Simulation summary

crystal, space group, system, functional, remark, result
diffusion of carbon in bulk copper, -, -, RPBE, the same calculation in r2SCAN missed its lab check, "activation energy of diffusion, E_a, with any defect formation energy included 1.06 eV"
non-crystalline Ga-Zn oxide of metal composition Ga:Zn = 5:1, -, "O atom (bonded to 3 Ga; 3.14 Å from the defect) at interstitial H (charge +1; as a hydroxyl; nearest metals Ga at 2.3 Å, Ga at 2.8 Å, Ga at 2.9 Å, Zn at 2.9 Å and Ga at 3.1 Å)", DFT-r2SCAN, such values missed their lab check; a learned potential made the glass, ¹⁷O quadrupole coupling constant (C_Q) 5.24 MHz; η (EFG) 0.26
ordered Hf0.5Zr0.5O2, Pc, "Mg replacing Hf neighboring W replacing Hf, polar orthorhombic phase, Hf and Zr in alternate (001) planes, charge +1, spin 1/2, about C1 symmetry, nucleus: Mg with 6 O at 2.03 to 2.38 Å, part of the defect, 2.1 Å from the atom with the most spin", r2SCAN on HSE06 geometries, the isotropic part lacks core polarization, isotropic hyperfine constant a(²⁵Mg) 2.82 MHz; b(²⁵Mg) = (A∥ − a)/2 -0.20 MHz
protonolysis reaction Ta(NH2)2Br3(g) + NH3(g) → Ta(NH2)3Br2(g) + HBr(g), -, -, transition-state theory with Eckart tunneling on r2SCAN-D4//ωB97X-D3(BJ), the same calculation in ωB97M-V missed its lab check on rates, log₁₀[k_∞(100 °C)/(cm³ molec⁻¹ s⁻¹)] -17.3; log₁₀[k_∞(200 °C)/(cm³ molec⁻¹ s⁻¹)] -16.1; log₁₀[k_∞(300 °C)/(cm³ molec⁻¹ s⁻¹)] -15.5; log₁₀[k_∞(400 °C)/(cm³ molec⁻¹ s⁻¹)] -15.2